Relaxed structures from a DFT study of RuCp2 adsorbed on bare amorphous HfO2

They can include metastable forms and reference structures, such as a clean host or a free molecule. Learned potentials proposed many of the starting structures, and made any amorphous part.

A slab (C10H16Hf28O59Ru), relaxed in r2SCAN+rVV10 with the first 49 atoms held:
114
Lattice="11.0452 0 0 -0.3012 10.8186 0 0 0 32" pbc="T T F"
H 3.936 6.808 5
O 4.146 7.473 5.655
H 0.503 1.544 6.021
H 2.618 3.776 6.006
O 1.034 0.885 6.479
O 1.971 3.436 6.627
H 6.892 8.544 6.691
O 1.544 9.102 6.869
O 9.528 8.735 7.066
Hf 3.057 7.979 7.209
H 4.377 10.627 7.22
O 2.018 6.307 7.3
O 4.565 9.685 7.311
O 6.901 8.257 7.61
Hf -0.088 9.996 7.559
O 10.165 4.413 7.75
Hf 2.333 1.742 7.914
O 4.261 1.958 7.916
Hf 1.026 4.792 7.981
H 6.879 6.044 7.958
O 9.872 0.572 8.287
O 6.962 5.309 8.578
O 7.571 2.533 8.751
Hf 8.725 8.243 8.782
O 1.72 0.124 8.932
Hf 5.617 9.168 9.042
O 1.548 3.061 9.13
Hf 8.717 4.309 9.109
O 3.958 7.954 9.117
Hf 5.618 2.347 9.356
O 9.403 6.454 9.389
O 10.53 9.066 9.431
O 5.564 0.263 9.567
Hf 8.797 1.012 9.78
O 7.66 9.826 9.836
O 0.983 5.385 9.872
O 5.046 4.194 9.951
O 6.887 7.56 9.973
O 9.74 2.813 10.215
Hf 6.206 5.764 10.69
O 1.466 8.172 10.661
Hf 0.733 10.249 10.7
Hf -0.152 6.857 10.828
Hf 0.517 3.438 10.92
O 7.726 4.499 10.956
O 4.279 2.079 11.061
O 6.846 1.814 11.203
Hf 3.387 7.977 11.179
O 5.192 9.052 11.168
O 9.941 0.183 11.289
O 4.154 6.131 11.329
O 0.992 1.495 11.375
O 2.823 10.182 11.506
Hf 5.111 0.283 11.63
O 10.304 5.059 11.6
Hf 3.993 3.959 11.734
Hf 7.381 8.723 11.749
O 9.423 8.078 11.85
O 2.019 4.143 12.161
O 6.756 6.896 12.411
Hf 7.423 3.098 12.644
O 5.74 4.435 12.639
O 6.665 10.442 12.577
O 0.469 9.932 12.757
O 0.512 6.816 12.943
Hf 10.739 1.04 13.024
O -0.076 3.129 13.164
O 3.05 8.126 13.286
O 8.745 1.659 13.41
O 4.443 0.285 13.505
O 3.785 2.922 13.562
Hf 10.353 5.131 13.585
O 8.376 4.699 13.688
Hf 10.247 8.578 13.8
O 7.914 8.664 13.946
Hf 2.31 10.169 13.886
Hf 1.905 3.308 14.023
O 1.528 1.275 14.12
O 6.286 2.486 14.203
Hf 7.559 6.518 14.191
Hf 7.631 10.777 14.272
O 3.38 5.291 14.424
Hf 2.009 6.814 14.402
O 9.664 10.45 14.446
O 9.562 6.777 14.643
Hf 5.059 4.18 14.779
O 0.88 4.933 14.836
O 0.976 8.565 14.882
Hf 4.907 1.084 15.302
O 6.272 5.704 15.354
O 6.613 0.135 15.691
O 3.09 10.637 15.667
O 4.491 2.868 16.146
H 2.96 8.694 16.491
C 3.036 7.659 16.811
H 0.877 6.968 16.936
C 1.928 6.74 17.058
H 5.232 7.387 17.128
C 4.235 6.985 17.205
C 2.48 5.529 17.595
C 3.893 5.684 17.68
H 1.921 4.643 17.854
H 4.584 4.931 18.028
Ru 2.915 7.2 18.92
H 2.657 10.002 19.655
H 0.544 8.4 20.128
C 2.695 9.018 20.097
C 1.576 8.166 20.343
C 3.874 8.328 20.511
H 4.883 8.704 20.451
C 2.061 6.948 20.907
C 3.483 7.046 21.01
H 1.461 6.102 21.204
H 4.145 6.288 21.399

A slab (C10H16Hf28O59Ru), relaxed in r2SCAN+rVV10 with the first 49 atoms held:
114
Lattice="11.0452 0 0 -0.3012 10.8186 0 0 0 32" pbc="T T F"
H 3.936 6.808 5
O 4.146 7.473 5.655
H 0.503 1.544 6.021
H 2.618 3.776 6.006
O 1.034 0.885 6.479
O 1.971 3.436 6.627
H 6.892 8.544 6.691
O 1.544 9.102 6.869
O 9.528 8.735 7.066
Hf 3.057 7.979 7.209
H 4.377 10.627 7.22
O 2.018 6.307 7.3
O 4.565 9.685 7.311
O 6.901 8.257 7.61
Hf -0.088 9.996 7.559
O 10.165 4.413 7.75
Hf 2.333 1.742 7.914
O 4.261 1.958 7.916
Hf 1.026 4.792 7.981
H 6.879 6.044 7.958
O 9.872 0.572 8.287
O 6.962 5.309 8.578
O 7.571 2.533 8.751
Hf 8.725 8.243 8.782
O 1.72 0.124 8.932
Hf 5.617 9.168 9.042
O 1.548 3.061 9.13
Hf 8.717 4.309 9.109
O 3.958 7.954 9.117
Hf 5.618 2.347 9.356
O 9.403 6.454 9.389
O 10.53 9.066 9.431
O 5.564 0.263 9.567
Hf 8.797 1.012 9.78
O 7.66 9.826 9.836
O 0.983 5.385 9.872
O 5.046 4.194 9.951
O 6.887 7.56 9.973
O 9.74 2.813 10.215
Hf 6.206 5.764 10.69
O 1.466 8.172 10.661
Hf 0.733 10.249 10.7
Hf -0.152 6.857 10.828
Hf 0.517 3.438 10.92
O 7.726 4.499 10.956
O 4.279 2.079 11.061
O 6.846 1.814 11.203
Hf 3.387 7.977 11.179
O 5.192 9.052 11.168
O 9.93 0.155 11.29
O 4.127 6.119 11.347
O 0.966 1.484 11.352
O 2.829 10.204 11.496
Hf 5.115 0.278 11.629
O 10.298 5.046 11.591
Hf 7.383 8.717 11.75
Hf 3.976 3.949 11.752
O 9.416 8.07 11.856
O 2.006 4.131 12.203
O 6.747 6.896 12.418
O 6.663 10.426 12.588
Hf 7.409 3.095 12.654
O 5.721 4.441 12.659
O 0.479 9.883 12.762
O 0.497 6.836 12.884
Hf 10.719 1.01 12.997
O 10.948 3.102 13.184
O 3.072 8.172 13.247
O 8.737 1.639 13.411
O 4.456 0.335 13.506
Hf 10.352 5.117 13.566
O 3.734 3.026 13.67
O 8.376 4.684 13.686
Hf 10.262 8.558 13.805
Hf 2.354 10.197 13.888
O 1.532 1.202 14.018
O 7.942 8.656 13.951
Hf 1.829 3.226 14.116
O 6.271 2.481 14.184
Hf 7.577 6.515 14.195
Hf 2.013 6.816 14.287
Hf 7.643 10.756 14.277
O 9.687 10.44 14.459
O 9.579 6.757 14.626
O 0.935 5.005 14.74
O 3.501 5.515 14.701
Hf 5.069 4.251 14.842
O 1.025 8.456 14.939
Hf 4.965 1.139 15.315
O 6.348 5.712 15.412
O 6.644 0.145 15.702
O 3.081 10.745 15.663
H 10.538 1.692 15.914
O 4.641 2.905 16.219
H 2.164 1.747 16.352
C 0.026 2.476 16.432
C 1.469 2.546 16.603
C 10.497 3.592 17.115
H 9.444 3.828 17.163
C 1.748 3.7 17.422
H 2.738 4.016 17.712
C 0.51 4.336 17.721
H 0.389 5.239 18.299
Ru 0.51 2.291 18.52
H 9.84 10.572 18.761
H 1.483 10.538 18.914
C 10.751 0.437 19.331
C 1.13 0.413 19.421
C 10.277 1.537 20.11
H 9.245 1.824 20.239
C 1.538 1.494 20.261
H 2.555 1.746 20.521
C 0.364 2.19 20.687
H 0.337 3.054 21.332

A slab (C10H16Hf28O59Ru), relaxed in r2SCAN+rVV10 with the first 49 atoms held:
114
Lattice="11.0452 0 0 -0.3012 10.8186 0 0 0 32" pbc="T T F"
H 3.936 6.808 5
O 4.146 7.473 5.655
H 0.503 1.544 6.021
H 2.618 3.776 6.006
O 1.034 0.885 6.479
O 1.971 3.436 6.627
H 6.892 8.544 6.691
O 1.544 9.102 6.869
O 9.528 8.735 7.066
Hf 3.057 7.979 7.209
H 4.377 10.627 7.22
O 2.018 6.307 7.3
O 4.565 9.685 7.311
O 6.901 8.257 7.61
Hf -0.088 9.996 7.559
O 10.165 4.413 7.75
Hf 2.333 1.742 7.914
O 4.261 1.958 7.916
Hf 1.026 4.792 7.981
H 6.879 6.044 7.958
O 9.872 0.572 8.287
O 6.962 5.309 8.578
O 7.571 2.533 8.751
Hf 8.725 8.243 8.782
O 1.72 0.124 8.932
Hf 5.617 9.168 9.042
O 1.548 3.061 9.13
Hf 8.717 4.309 9.109
O 3.958 7.954 9.117
Hf 5.618 2.347 9.356
O 9.403 6.454 9.389
O 10.53 9.066 9.431
O 5.564 0.263 9.567
Hf 8.797 1.012 9.78
O 7.66 9.826 9.836
O 0.983 5.385 9.872
O 5.046 4.194 9.951
O 6.887 7.56 9.973
O 9.74 2.813 10.215
Hf 6.206 5.764 10.69
O 1.466 8.172 10.661
Hf 0.733 10.249 10.7
Hf -0.152 6.857 10.828
Hf 0.517 3.438 10.92
O 7.726 4.499 10.956
O 4.279 2.079 11.061
O 6.846 1.814 11.203
Hf 3.387 7.977 11.179
O 5.192 9.052 11.168
O 9.929 0.155 11.29
O 4.126 6.118 11.347
O 0.966 1.483 11.353
O 2.829 10.204 11.495
Hf 5.114 0.278 11.629
O 10.298 5.047 11.591
Hf 3.976 3.95 11.752
Hf 7.383 8.716 11.75
O 9.415 8.07 11.857
O 2.006 4.128 12.202
O 6.747 6.896 12.418
O 6.661 10.425 12.59
Hf 7.407 3.095 12.656
O 5.72 4.442 12.659
O 0.478 9.883 12.762
O 0.498 6.837 12.884
Hf 10.717 1.008 12.996
O 10.947 3.101 13.18
O 3.073 8.175 13.245
O 8.735 1.638 13.412
O 4.454 0.34 13.505
Hf 10.355 5.117 13.566
O 3.733 3.032 13.67
O 8.378 4.684 13.684
Hf 10.262 8.557 13.805
Hf 2.354 10.196 13.889
O 1.53 1.2 14.021
O 7.942 8.655 13.952
Hf 1.826 3.221 14.114
O 6.269 2.486 14.189
Hf 7.579 6.513 14.195
Hf 2.016 6.819 14.286
Hf 7.641 10.754 14.278
O 9.686 10.438 14.459
O 9.581 6.755 14.627
O 0.944 5.005 14.732
O 3.51 5.53 14.706
Hf 5.067 4.254 14.846
O 1.026 8.457 14.939
Hf 4.96 1.141 15.317
O 6.355 5.708 15.415
O 6.641 0.148 15.702
O 3.08 10.743 15.663
H 10.501 1.686 15.869
O 4.625 2.907 16.218
H 2.11 1.737 16.404
C -0.026 2.48 16.387
C 1.408 2.539 16.621
C 10.426 3.62 17.013
H 9.374 3.868 17.008
C 1.662 3.711 17.422
C 0.419 4.368 17.648
H 2.641 4.027 17.746
H 0.283 5.289 18.194
Ru 0.35 2.351 18.502
H 9.727 10.605 18.723
H 1.344 10.649 19.125
C 10.567 0.509 19.315
C 0.932 0.528 19.535
C 9.997 1.626 19.999
H 8.951 1.89 20.02
C 1.235 1.654 20.361
C 0.012 2.334 20.648
H 2.217 1.942 20.703
H 10.95 3.223 21.249

A slab (C10H16Hf28O59Ru), relaxed in r2SCAN+rVV10 with the first 49 atoms held:
114
Lattice="11.0452 0 0 -0.3012 10.8186 0 0 0 32" pbc="T T F"
H 3.936 6.808 5
O 4.146 7.473 5.655
H 0.503 1.544 6.021
H 2.618 3.776 6.006
O 1.034 0.885 6.479
O 1.971 3.436 6.627
H 6.892 8.544 6.691
O 1.544 9.102 6.869
O 9.528 8.735 7.066
Hf 3.057 7.979 7.209
H 4.377 10.627 7.22
O 2.018 6.307 7.3
O 4.565 9.685 7.311
O 6.901 8.257 7.61
Hf -0.088 9.996 7.559
O 10.165 4.413 7.75
Hf 2.333 1.742 7.914
O 4.261 1.958 7.916
Hf 1.026 4.792 7.981
H 6.879 6.044 7.958
O 9.872 0.572 8.287
O 6.962 5.309 8.578
O 7.571 2.533 8.751
Hf 8.725 8.243 8.782
O 1.72 0.124 8.932
Hf 5.617 9.168 9.042
O 1.548 3.061 9.13
Hf 8.717 4.309 9.109
O 3.958 7.954 9.117
Hf 5.618 2.347 9.356
O 9.403 6.454 9.389
O 10.53 9.066 9.431
O 5.564 0.263 9.567
Hf 8.797 1.012 9.78
O 7.66 9.826 9.836
O 0.983 5.385 9.872
O 5.046 4.194 9.951
O 6.887 7.56 9.973
O 9.74 2.813 10.215
Hf 6.206 5.764 10.69
O 1.466 8.172 10.661
Hf 0.733 10.249 10.7
Hf -0.152 6.857 10.828
Hf 0.517 3.438 10.92
O 7.726 4.499 10.956
O 4.279 2.079 11.061
O 6.846 1.814 11.203
Hf 3.387 7.977 11.179
O 5.192 9.052 11.168
O 9.943 0.184 11.29
O 4.157 6.132 11.325
O 0.989 1.496 11.375
O 2.823 10.184 11.499
Hf 5.106 0.281 11.629
O 10.304 5.058 11.609
Hf 3.994 3.959 11.735
Hf 7.383 8.727 11.748
O 9.423 8.083 11.853
O 2.021 4.131 12.154
O 6.76 6.897 12.412
Hf 7.436 3.101 12.635
O 5.748 4.435 12.627
O 6.669 10.445 12.574
O 0.473 9.932 12.763
O 0.503 6.82 12.939
Hf 10.743 1.04 13.027
O -0.073 3.133 13.179
O 3.057 8.122 13.28
O 8.747 1.661 13.41
O 4.456 0.255 13.51
O 3.795 2.89 13.554
Hf 10.35 5.134 13.595
O 8.367 4.707 13.703
Hf 10.25 8.577 13.806
Hf 2.311 10.17 13.902
Hf 1.918 3.313 14.02
O 7.908 8.667 13.95
O 1.532 1.276 14.113
O 6.297 2.505 14.201
Hf 7.551 6.535 14.197
O 3.384 5.263 14.333
Hf 7.627 10.781 14.273
Hf 2.01 6.812 14.387
O 9.663 10.45 14.446
O 9.558 6.782 14.642
Hf 5.076 4.192 14.745
O 0.897 4.953 14.84
O 0.989 8.548 14.886
Hf 4.896 1.118 15.286
O 6.216 5.764 15.348
O 6.601 0.163 15.682
O 3.076 10.69 15.671
H 3.983 7.264 15.972
O 4.47 2.915 16.126
C 3.145 7.146 16.661
H 3.027 4.891 16.953
H 2.632 9.263 17.184
C 2.723 5.882 17.255
C 2.526 8.213 17.414
H 6.587 7.273 17.944
C 1.821 6.194 18.312
C 1.703 7.615 18.404
Ru 3.802 7.036 18.711
C 5.968 7.175 18.823
H 1.313 5.473 18.934
H 5.808 4.956 19.059
H 1.089 8.149 19.113
C 5.551 5.943 19.41
H 5.52 9.299 19.368
C 5.394 8.247 19.572
C 4.711 6.252 20.524
C 4.612 7.676 20.623
H 4.234 5.537 21.176
H 4.051 8.221 21.365
